First-principles data

compound, case, method, remark, "defect transition level above the valence band of Si0.5Ge0.5 for charge +1 → 0, without lattice relaxation after the transition [eV]", "reorganization energy in the final charge state, q = +1 → 0 [eV]", "offset ΔQ of the potential energy minima in the configuration coordinate diagram, +1/0 [amu^½ Å]"
interstitial H atom close to the interface of HfO2/SiO2 with Si0.5Ge0.5(001) pseudomorphically strained to Si, "0.6 Å into the amorphous SiO2 from interface 1, the upper (001) face of Si0.5Ge0.5 against SiO2, bonded to 1 Ge + 1 Si at charge +1, bonded to 1 Si at charge -1", HSE06, one site in one model; its rebonding leaves an atom further out short of a bond; its depth differs with its charge; this method missed its lab check; includes rebonding, 0.82, 0.55, 10.9